r2SCAN+DMFT at 600 K with J = 0.73 eV run on MnV11N6H2 (space group Cm), j: 0.73, double counting: following, bands: r2scan, kelvin: 600 finished: magnetic ions' share of the states at the poorer edge of the gap by DMFT, taken as 0 if there is no gap or a wide band sets it = 0.00 %
r2SCAN+U run on manganese(III) fluoride (space group C2/c) finished: spin polarisation of a current along its best direction = 0.00 %, largest altermagnetic splitting = 0.00 eV, mean altermagnetic splitting = 0.000 eV, lead of the best altermagnetic order over the best other = -57.6 meV per magnetic atom
r2SCAN run on Mn3Ni24Ge5 (space group P4/mmm), (100) surface finished: surface energy = 2.34 J/m2
r2SCAN+rVV10 run on VSCl (space group F-43m) finished: formation energy = -1.43 eV/atom
optB86b-vdW run on PbInTe (space group R-3m) finished: formation energy = -0.01 eV/atom
r2SCAN run on CoAlO3 (space group P63/mmc) finished: volume = 8.9 Å³/atom
r2SCAN+U run on K9Co7O16 (space group C2) finished: formation energy = -1.37 eV/atom
r2SCAN+rVV10 run on ZrNb2O7 (space group Cm) finished: density = 4.57 g/cm³, energy above competing phases = 64 meV/atom, cohesive energy = 7.08 eV/atom
r2SCAN run on Ti5W3In2 (space group Pmmm) finished: density = 9.86 g/cm³, energy above competing phases = 41 meV/atom, cohesive energy = 5.36 eV/atom, states at Fermi level = 0.69 per eV per atom
r2SCAN+rVV10 run on manganese disilicide (space group I4/mmm) finished: largest atomic moment = 1.40 μB, magnetisation = 0.00 T, size of the spin polarisation at Fermi level = 0.00 %, lead of parallel spins over the best other order = -17.8 meV per magnetic atom
r2SCAN run on SrNi2As2 (space group I4/mmm) finished: density = 6.46 g/cm³, energy above competing phases = -10 meV/atom, cohesive energy = 4.10 eV/atom, states at Fermi level = 0.63 per eV per atom
r2SCAN+rVV10 run on AgHg2AlSe4 (space group I-42m) finished: shear modulus = 14 GPa, Young's modulus = 39 GPa
HSEsol run on TiIrP (space group F-43m) finished: formation energy = -1.16 eV/atom
r2SCAN+rVV10 run on BiMo2O7 (space group P-1) finished: net magnetic moment = 0.00 μB/atom
UppASD on a fit to orders in HSE06 run on CsMnAs (space group P4/nmm) finished: Néel temperature that the spin dynamics takes = 408 K, frequency of the highest magnons at 300 K = 20.3 THz, width of the highest magnons' line at 300 K = 2.5 THz
r2SCAN run on Ti3Rh5 (space group Pbam) finished: shear modulus = 76 GPa, Young's modulus = 204 GPa
PBEsol+DMFT at 600 K run on MnTh2N3 (space group Immm) finished: magnetic ions' share of the states at the poorer edge of the gap by DMFT, taken as 0 if there is no gap or a wide band sets it = 0.00 %
r2SCAN+U run on MgMn3O4 (space group P-43m) finished: net magnetic moment = 0.00 μB/atom
r2SCAN+U run on CuCd3(O2)4 (space group P-1) finished: volume = 11.7 Å³/atom
r2SCAN run on K2NaMnH6 (space group P-3m1) finished: shear modulus = 7 GPa, Young's modulus = 18 GPa
r2SCAN run on CaLaCo2N2 (space group P-4m2) finished: density = 5.75 g/cm³, cohesive energy = 4.94 eV/atom, states at Fermi level = 0.507 per eV per atom
r2SCAN+D4 run on As2TeSe2 (space group R3m) finished: density = 5.81 g/cm³, energy above competing phases = 27 meV/atom
r2SCAN run on CoFeTe2 (20-1) (space group Pc) (remark: may be polar) finished: surface energy = 0.19 J/m2
r2SCAN linear response run on MgVO2 (space group R-3m) finished: Curie-Weiss temperature by linear response = -1636 K
r2SCAN run on Sc3B4C (11-2) (space group C2/m) finished: work function = 3.08 eV
r2SCAN+rVV10 run on InAl2As3 (space group I-42d) finished: density = 4.48 g/cm³, cohesive energy = 3.74 eV/atom
r2SCAN+D4 run on La4SbO4I (100) (space group C2/m) finished: surface energy = 0.74 J/m2
r2SCAN run on SrCoSb2S5 (space group P2_1/c) finished: largest atomic moment = 2.34 μB, magnetisation = 0.00 T, lead of parallel spins over the best other order = -60 meV per magnetic atom
r2SCAN run on Si3B4 (space group P-1) finished: formation energy = 0.05 eV/atom
r2SCAN run on Mo9Ge (space group C2/m) finished: formation energy = 0.02 eV/atom
r2SCAN run on NbRuIn2Sn3 (space group Fmmm) finished: volume = 22.3 Å³/atom
HSE06+D3 run on CuMnOSe (space group Pmmn) finished: volume = 14.6 Å³/atom